polar orthorhombic (Pca21) ZrO2 with Y on 3.12% of the cation sites, Sc on 3.12% of the cation sites and compensating vacancies on 1.56% of the O sites, stress-free, one quasi-random Zr30YScO63 cell, uniform polarization reversal with the polar and spacer layers swapping roles; r²SCAN+rVV10 (remark: not checked against measurements); polarisation switching barrier 35.7 meV per formula unit; energy of the switched state relative to the initial state, with the dopant sites unchanged 17.3 meV per formula unit; ½ΔP on switching, c-axis component 48.7 μC/cm2
oxidative addition reaction RhCl(PF3)2 + SiH4 → RhH(SiH3)Cl(PF3)2 in the gas phase; ωB97M-V//ωB97X-D3(BJ) (remark: this method missed its lab check on transition metals' reaction enthalpies); ΔH_rxn at 298 K -85.4 kJ mol⁻¹; ΔrG(100 °C, 1 bar) -35.8 kJ mol⁻¹; ΔrG(200 °C, 1 bar) -22.0 kJ mol⁻¹; ΔrG(300 °C, 1 bar) -8.3 kJ mol⁻¹; ΔrG(400 °C, 1 bar) 5.3 kJ mol⁻¹
Sc-substituted wurtzite AlN (8.33% cation-site substitution), (0001) thin film under 0% biaxial strain, one quasirandom Al44Sc4N48 supercell; GGA-PBEsol (remark: the same calculation in r2SCAN+rVV10 missed its lab check); squared thickness-mode coupling factor k_t² 10.4 %
the aqueous cleavage of the Mo-O bond of MoO2(OH)-OMoO2OH (a cluster model of MoO3) by H2O2 (keeping its O-O bond), 3 further explicit waters, etchant at 1 mol/L, a path on which the metal first binds the new group; LC-ωPBE-D3(BJ)/SMD//B3LYP-D4 (remark: this method missed its lab check; includes the metal's uptake of water; the metal may hold too few waters; forms with a further bridge, which can be much lower, were left out); ΔGRC relative to isolated reactants (T = 25 °C) 9.4 kJ mol⁻¹; ΔG of the first intermediate (bond unbroken, new non-aqua ligand on the metal) vs. separated reactants at 25 °C 25.8 kJ mol⁻¹; Gibbs energy of the 2nd intermediate with respect to the infinitely separated reactants at 25 °C (bond retained, new group other than water coordinated to the metal) 31.3 kJ mol⁻¹; G_rel of the 3rd TS (Mo-O bond-breaking step, T = 25 °C, zero at isolated reactants) 52.4 kJ mol⁻¹; Gibbs free energy change from the separated reactants to the product complex at 25 °C 28.3 kJ mol⁻¹